| formula | space group | method | remark | ω_max(Γ) [1/cm] |
|---|---|---|---|---|
| HfRu₂TiO₈ | No. 35 | DFT (r2SCAN) | without LO-TO splitting | 755 |
| BeHg₃S₄ | No. 121 | DFT (r2SCAN) | without LO-TO splitting | 490 |